Computed values

Within r²SCAN, the (01-12) facet of RhMgF6 [R-3] (a half layer of F termination above 2 F and MgRh) is found to have a calculated surface band gap of 0.33 eV.
Within r²SCAN, the (100) facet of Ti2CaF10 [C2] (2 F termination above CaTi2F6) is found to have a calculated surface band gap of 4.68 eV.
The (10-1) facet of PbSe3 [P2_1/m] (Se termination above Se and Pb) was studied in r2SCAN+rVV10, where its calculated surface band gap equals 0.30 eV.
The (001) surface of Ba4Ga4SnSe12 [P-421c] (ending in 2 Se over 2 Se) was studied in r2SCAN+rVV10, where its calculated surface band gap equals 1.57 eV.
The (10-1) facet of Cs2RbCoC6N6 [P2_1/c] (N (out of CN2) termination above CN (out of CN2) and N) was studied in r²SCAN, where its calculated surface band gap equals 4.43 eV.
The (001) facet of HgCs3Br5 [Pnma] (Br termination above Cs) was studied in r2SCAN+rVV10, where its calculated surface band gap equals 2.86 eV.
Within r²SCAN, the (100) facet of Cr2CoSe4 [C2/m] (a half layer of Co termination above Se) is found to have a calculated surface band gap of 0.43 eV.
The (010) facet of PaCl5 [C2/c] (Cl termination above 2 Cl) was studied in r2SCAN+rVV10, where its calculated surface band gap equals 2.65 eV.
Within r²SCAN, the (100) facet of yavapaiite-type BaZrP2O8 (O termination above O and P) is found to have a calculated surface band gap of 3.21 eV.
The (001) facet of BaSbSe2F [P-1] (Se termination above Sb2Se) was studied in r2SCAN+rVV10, where its calculated surface band gap equals 1.42 eV.
The (001) facet of RuBa2O2Se2 [C2/m] (BaSe termination above O) was studied in r²SCAN, where its calculated surface band gap equals 1.09 eV.
Within r2SCAN+U, the (121) surface of Mg3VO4 [P2/c] (ending in Mg3VO4 over Mg3VO4) is found to have a calculated surface band gap of 1.31 eV.